Formula	Case	Theory	Density of states within about 0.2 eV of the Fermi energy [states/eV per atom]	Mean carrier speed at the Fermi energy [10⁵ m/s]	Energy relative to the unstrained structure [meV atom⁻¹]	Uniaxial stress (tension positive) [GPa]
indium(II) telluride-II	-3% [111] uniaxial strain, lateral dimensions fixed	PBEsol	0.442	10.44	5.589	-2.073